Computed values

HSE06 ΔSCF on r²SCAN+rVV10 geometries predicts that a surface Hf atom (bonded to 6 O, and to O of the adsorbate; 3.2 Å below the adsorbate-free surface's top heavy atom) beside intact adsorbed EtCOOH on amorphous HfO2 with 6.7 OH groups/nm² (surface concentration Γ = 0.84 nm⁻²) (remark: its lab check passed, but had no case like this; one small patch, and a learned potential made the glass; its calibration, in a metal, may not carry over; less sure for a transition metal in a compound) has a Hf 4f7/2 binding energy (referenced to the vacuum level of the adsorbate-free surface, calibrated to one measured line) of 20.90 eV. r²SCAN ΔSCF on r²SCAN+rVV10 geometries gives a Hf atom (in C8H20HfN2; bonded to 2 N, and to 2 O of the surface) of the adsorbed product of the step O-H* + O-Hf(NEt2)3* → (O)2Hf(NEt2)2* + HNEt2 (earlier: Hf(NEt2)4 binds at O-H and loses NEt2 as HNEt2) on amorphous SiO2 with 4.1 OH groups/nm² (surface concentration Γ = 0.69 nm⁻²) (remark: its lab check passed, but had no case like this; one small patch, and a learned potential made the glass; the surface is metastable, as it has a lower form; its calibration, in a metal, may not carry over; the product may have lower forms; less sure for a transition metal in a compound) a Hf 4f7/2 binding energy (referenced to the vacuum level of the adsorbate-free surface, calibrated to one measured line) of 21.02 eV. r²SCAN ΔSCF on r²SCAN+rVV10 geometries predicts that a Hf atom (bonded to 12 C) of intact adsorbed HfCp2Me2 on (110) surface of molybdenum with a 2×1 superstructure of oxygen in threefold hollows at half-monolayer coverage (surface concentration Γ = 0.89 nm⁻²) (remark: its lab check passed, but had no case like this; its calibration, in a metal, may not carry over; at best metastable, as a reacted form is lower; less sure for a transition metal in a compound) has a binding energy of the Hf 4f7/2 photoemission line (zero at the Fermi level, calibrated using one measured line) of 15.92 eV. r²SCAN ΔSCF on r²SCAN+rVV10 geometries predicts that a Hf atom (in Cl3Hf; bonded to 3 Cl, and to 3 O of the surface) of the adsorbed product of the step O-H* + HfCl4 → O-HfCl3* + HCl on O-terminated TiN(111) (1 ML of O on the sites of the next N layer, with H on one third of the O atoms) (surface concentration Γ = 1.08 nm⁻²) (remark: its lab check passed, but had no case like this; an idealized termination; its calibration, in a metal, may not carry over; the product may have lower forms; less sure for a transition metal in a compound) has a binding energy of the Hf 4f7/2 photoemission line (zero at the Fermi level, calibrated using one measured line) of 16.81 eV. PBEsol ΔSCF on r²SCAN+rVV10 geometries predicts that a Hf atom (in Br3Hf; bonded to 3 Br, and to Si of the surface) of the adsorbed product of the step Si-H* + HfBr4 → Si-HfBr3* + HBr on Si(100)-(2×1), with one H on each dimer atom (coverage 0.85 per nm²) (remark: its lab check passed, but had no case like this; its calibration, in a metal, may not carry over; the product may have lower forms; less sure, as electrons probably drifted into a level that the hole pulls down; less sure for a transition metal in a compound) has a Hf 4f7/2 binding energy (referenced to the vacuum level of the adsorbate-free surface, calibrated to one measured line) of 21.22 eV. PBEsol ΔSCF on r²SCAN+rVV10 geometries predicts that a Hf atom (in Cl3Hf; bonded to 3 Cl, and to 3 O of the surface) of reacted HfCl4 (split into Cl3Hf (on O) and Cl (with no bond to the surface)) on (0001) face of AlN with three quarters of its outermost aluminum atoms bound to OH and the remainder to H2O (surface concentration Γ = 1.00 nm⁻²) (remark: its lab check passed, but had no case like this; the slab has an unscreened polarization field; the surface is metastable, as it has a lower form; the slab's own field lowers the top's lines by roughly 0.55 eV against the substrate's; its calibration, in a metal, may not carry over; other products may be lower; less sure for a transition metal in a compound) has a Hf 4f7/2 binding energy (referenced to the vacuum level of the adsorbate-free surface, calibrated to one measured line) of 21.51 eV.